* In3Ga2N5 [Imm2], neutral N vacancy (site 1 of 3), 30-atom cell, from the pure elements: vdW-DF2 (remark: doubtful: it includes the strain energy of another functional's geometry) energy of formation 2.0 eV
* TiWN [I41md], S substituting for N, 1 in 10: HSE06 energy of substitution 2.8 eV
* trigonal Co3FePd2 (11-20) [#156], slab thickness = 5.2 Å: HSE06 density of states N(E) averaged over approximately EF ± 0.2 eV 0.301 states/eV per atom, spin polarisation near the Fermi level 8.67 %, largest single-site spin moment (m_max) 3.321 Bohr magnetons
* rhombohedral Al8Ca3La [#160]: MACE-MPA-0 (machine-learned potential) bulk modulus 60 GPa
* trigonal Pd2Pt3Zn4 [#164], neutral palladium vacancy, relative to the pure elements, supercell of 36 atoms: SevenNet-0 (machine-learned potential) energy of formation 1.1 eV
* tetragonal AcFeO4Sr [#107], neutral iron vacancy, relative to the pure elements, supercell of 35 atoms: BEEF-vdW (remark: doubtful: it includes the strain energy of another functional's geometry) energy of formation 1.8 eV
* cubic P4Pa3 [#220], neutral hydrogen at an interstitial site, 28-atom simulation cell: HISS density of states N(E) averaged over approximately EF ± 0.4 eV 0.646 states/eV per atom
* BaCaCdPBi [Cmc21]: GLLB-SC me* 0.12 m_e
* RhCo [I41/amd], (110) surface, 9.0 Å film: LDA total magnetic moment per atom 1.1 μB per atom
* orthorhombic CoCrP (001) [#62], slab thickness = 13.1 Å: vdW-DF-C09 (remark: doubtful: it includes the strain energy of another functional's geometry) surface energy 2.9 J m⁻²
* tetragonal In4SbTe3 [#139], selenium substitutional on tellurium (site 2 of 2), 1-in-12 replacement: r2SCAN lattice constant a 6.177 Å, unit cell dimension c 12.27 Å, ⟨d⟩ from the doped site to its 6 NNs 2.998 Å, relative variation of the volume per atom -1.048 %
* hexagonal Ca3Ga3GePd2 [#189]: PBEsol formation energy -0.6 eV per atom